DFT results

optB86b-vdW run on rhombohedral Hf3ZrMoWN6 (R3) finished: average DOS within approximately ±0.4 eV of the Fermi level = 0.413 states/eV per atom
LAK run on BiTaN2S (P-6m2), Pb substituting for Bi, 1 in 6 finished: average DOS within approximately ±0.4 eV of the Fermi level = 0.150 states/eV per atom
LDA run on orthorhombic Mn2AsPO8 (Amm2) finished: average DOS within approximately ±0.4 eV of the Fermi level = 0.157 states/eV per atom, largest local spin magnetic moment μ_spin = 3.874 μB
r2SCAN+rVV10 run on monoclinic Ge3Bi2Te6 (Cm) finished: average DOS within approximately ±0.4 eV of the Fermi level = 0.167 states/eV per atom
optB88-vdW run on orthorhombic Ti2WSi6 (C222) finished: average DOS within approximately ±0.4 eV of the Fermi level = 0.309 states/eV per atom
r2SCAN+rVV10 run on ε-HfH2, W(Hf) center, 1 in 16 finished: average DOS within approximately ±0.4 eV of the Fermi level = 0.241 states/eV per atom
GGA-PBE run on trigonal GaAlNAs (P3m1), neutral V(As) center (next to 1 Al and 3 Ga), 32-atom cell (remark: doubtful) finished: average DOS within approximately ±0.4 eV of the Fermi level = 0.214 states/eV per atom
r²SCAN run on rhombohedral CuGaS2 (R-3m), neutral V(Cu) center, 28-atom cell finished: average DOS within approximately ±0.4 eV of the Fermi level = 0.393 states/eV per atom
LDA run on tetragonal ZrTi2N3 (I4/mmm) finished: average DOS within approximately ±0.4 eV of the Fermi level = 0.408 states/eV per atom
GGA-PBEsol run on monoclinic VW4Ge3Si7 (Cm), neutral Vac(W) center (site 3 of 4), 30-atom cell (remark: doubtful: the average over energy may be far from the value at the Fermi level itself, and can even change the other way) finished: average DOS within approximately ±0.4 eV of the Fermi level = 0.279 states/eV per atom
SCAN run on rhombohedral Hf2Ti3CN4 (R-3m), Zr(Hf) center, 16.7% Zr finished: average DOS within approximately ±0.4 eV of the Fermi level = 0.363 states/eV per atom
GGA-PBE run on rhombohedral InGaAsSb (R3m), neutral Sb(Ga) center, 52-atom cell finished: average DOS within approximately ±0.4 eV of the Fermi level = 0.103 states/eV per atom
rev-vdW-DF2 run on trigonal ZrPtS2Se2 (P3m1) finished: average DOS within approximately ±0.4 eV of the Fermi level = 0.142 states/eV per atom
MS2 run on A15 Nb3Ga (Pm-3n) finished: average DOS within approximately ±0.4 eV of the Fermi level = 1.238 states/eV per atom
r2SCAN+SOC run on theta-TaN (P-6m2), C substituting for N, 1 in 18 (remark: doubtful) finished: average DOS within approximately ±0.4 eV of the Fermi level = 0.128 states/eV per atom
r2SCAN+rVV10+SOC run on Ag2CuSn (Pmm2), Au substituting for Cu, 25% Au finished: average DOS within approximately ±0.4 eV of the Fermi level = 0.252 states/eV per atom
r²SCAN run on trigonal NiCuSb2 (P-3m1) finished: average DOS within approximately ±0.4 eV of the Fermi level = 0.365 states/eV per atom
GGA-PBE run on hexagonal Laves phase ZrOs2, neutral V(Zr) center, 36-atom cell finished: average DOS within approximately ±0.4 eV of the Fermi level = 0.943 states/eV per atom
LAK run on h-TiAl2 finished: average DOS within approximately ±0.4 eV of the Fermi level = 0.431 states/eV per atom
GGA-PBEsol run on tetragonal MgY2Ge2 (P4/mbm) finished: average DOS within approximately ±0.4 eV of the Fermi level = 0.322 states/eV per atom
r2SCAN+rVV10 run on tetragonal Sc2BC2 (I4/mmm), Zr(Sc) center, 1 in 10 finished: average DOS within approximately ±0.4 eV of the Fermi level = 0.322 states/eV per atom
r2SCAN+D3(BJ)-ATM run on tetragonal Hf3Ge2 (P4/mbm), neutral N(i) center, 30-atom cell finished: average DOS within approximately ±0.4 eV of the Fermi level = 0.449 states/eV per atom
rSCAN run on Zr2Fe (I4/mcm), Mn substituting for Fe, 25% Mn finished: average DOS within approximately ±0.4 eV of the Fermi level = 1.051 states/eV per atom
SCAN run on Hf4Se3Te5 (P3m1), P substituting for Se (site 3 of 3), 16.7% P finished: average DOS within approximately ±0.4 eV of the Fermi level = 0.254 states/eV per atom